Calculated properties

We ran DD-r2SCAN + one-dimensional multiphonon theory with HSE06 coupling on an O vacancy next to an O vacancy in sapphire (Al2O3) (spin magnetic moments of 1 and 0 μB in charge states -1 and -2, respectively) (remark: such values missed their lab check badly, and real capture can be far faster) and found that its direct MPE electron capture cross section at room temperature (initial charge -1) is 5.2e-16 cm².

When Cu on Si's site in 3C-SiC in F-43m (net spin 2 μB at charge -1 and 1 μB at charge -2) is calculated with HSE06 + one-dimensional multiphonon theory (remark: the spin is unsure; from an extrapolated curve; such values missed their lab check badly, and real capture can be far faster), the direct MPE electron capture cross section at room temperature (initial charge -1) is 2.3e-16 cm², the direct MPE electron capture cross section at 150 K (initial charge -1) is 7.5e-17 cm², the direct MPE electron capture cross section at 450 K (initial charge -1) is 3.5e-16 cm², the direct multiphonon rate coefficient for electron capture at room temperature into the defect with initial charge q = -1 is 4.8e-09 cm³/s and the E_a of the electron capture cross section around 300 K, defect initially in charge state -1 is 0.03 eV.

We ran HISS + one-dimensional multiphonon theory with HSE06 coupling on As incorporated on the O sublattice in bixbyite In2O3 (spin magnetic moments of 1 and 0 μB in charge states +4 and +3, respectively) (remark: it has rearranged away from the named sites; one charge is never the lowest (negative U); from an extrapolated curve; such values missed their lab check badly, and real capture can be far faster) and found that its direct MPE electron capture cross section at room temperature (initial charge +4) is 1.1e-14 cm².

We ran HISS + one-dimensional multiphonon theory with HSE06 coupling on In incorporated on the Ga sublattice next to a H interstitial in α-GaN (M_tot = 1 μ_B at q = 0, M_tot = 0 μ_B at q = -1, metastable state at q = 0) (remark: one charge is never the lowest (negative U); the pair isn't bound at some charges; other routes probably dominate; such values missed their lab check badly, and real capture can be far faster) and found that its σ_p (direct multiphonon, 300 K, q = -1) is 6.4e-21 cm².